r2SCAN with spin–orbit coupling predicts that cubic double perovskite Sr2MgTeO6 has a valence split off energy of 0.018 eV, a valence spin splitting of 0.00 meV, a valence spin splitting coefficient α of 0.00 eV Å, a conduction spin splitting of 0.00 meV and a conduction spin splitting coefficient α of 0.00 eV Å.
DFT (r2SCAN) predicts that Ba2Pt4ZnGe3 in P-4m2 has an electrons per atom (filled shells, Ba 5p) of 6.0, a band centre from the Fermi level (filled shells, Ba 5p) of -13.19 eV, an electrons per atom (filled shells, Pt 5d) of 9.1, a band centre from the Fermi level (filled shells, Pt 5d) of -3.38 eV, an electrons per atom (filled shells, Zn 3d) of 10 and a band centre from the Fermi level (filled shells, Zn 3d) of -7.37 eV.